When GaMg<sub>2</sub>N<sub>4</sub>Sb (Pmn2<sub>1</sub>) is calculated with DFT (PBEsol) (remark: doubtful), the hole conductivity effective mass (directional harmonic mean) is 0.574 m_e.
We ran DFT (PBEsol) on Ga<sub>2</sub>SSe<sub>2</sub> (Cm) and found that its hole conductivity effective mass (directional harmonic mean) is 0.753 m_e, its Voigt–Reuss–Hill shear modulus is 21.41 GPa, its modulus of elasticity (Hill average) is 52.99 GPa, its VRH Poisson's ratio is 0.237 and its v<sub>L</sub> (polycrystal) is 3.635 km s⁻¹.
When Br<sub>2</sub>CdI<sub>2</sub>Pb (C2/m) is calculated with N12 (remark: doubtful), the hole conductivity effective mass (directional harmonic mean) is 0.943 m_e.
We ran r2SCAN meta-GGA on aluminum orthoniobate (P2<sub>1</sub>/c) and found that its hole conductivity effective mass (directional harmonic mean) is 2.947 m_e.
When barium bismuth oxide (BaBi<sub>2</sub>O<sub>6</sub>) (P-31m) is calculated with DFT-LDA (remark: doubtful), the hole conductivity effective mass (directional harmonic mean) is 2.352 m_e.
We ran DFT (PBEsol) on CdHgZn2Se4 (Cm) and found that its hole conductivity effective mass (directional harmonic mean) is 0.119 m_e, its Voigt–Reuss–Hill shear modulus is 19.61 GPa, its modulus of elasticity (Hill average) is 52.76 GPa, its maximum zone-centre vibrational frequency of the computational cell is 209.9 cm⁻¹, its VRH Poisson's ratio is 0.345 and its v<sub>L</sub> (polycrystal) is 3.646 km s⁻¹.
We ran DFT (PBEsol) on Ga5AlP4Sb2 (Pmm2) and found that its hole conductivity effective mass (directional harmonic mean) is 0.238 m_e, its Voigt–Reuss–Hill shear modulus is 42.67 GPa, its modulus of elasticity (Hill average) is 106.8 GPa, its VRH Poisson's ratio is 0.252 and its empirical Vickers hardness estimate is 6.443 GPa.
When SrSe3 (Pc) is calculated with MS-PBEl, the hole conductivity effective mass (directional harmonic mean) is 0.545 m_e.
When Ag<sub>2</sub>S<sub>2</sub>SnTe (Cmc2<sub>1</sub>) is calculated with r2SCAN meta-GGA, the hole conductivity effective mass (directional harmonic mean) is 0.229 m_e and the maximum zone-centre vibrational frequency of the computational cell is 349.9 cm⁻¹.
When Li2Ga2SeTe3 (C2) is calculated with DFT-LDA, the hole conductivity effective mass (directional harmonic mean) is 0.328 m_e.
We ran HSE06+D3(BJ) on As<sub>3</sub>F<sub>4</sub>O<sub>4</sub>P (P1) (remark: doubtful) and found that its hole conductivity effective mass (directional harmonic mean) is 2.752 m_e.
We ran r2SCAN+D3(BJ)-ATM on sodium tantalum selenide (Na<sub>3</sub>TaSe<sub>4</sub>) (I-42m) (remark: doubtful) and found that its hole conductivity effective mass (directional harmonic mean) is 1.745 m_e.